r2SCAN+rVV10 run on Br6NpPb (R-3, no. 148) finished: average volume per atom = 34 Å3/atom
DFT (r2SCAN) run on LBO (LiB3O5) (Pna21) finished: hole effective mass along [001] = 3.7 mₑ, mh* (∥ a) = 4.6 mₑ, mh* (∥ b) = 11 mₑ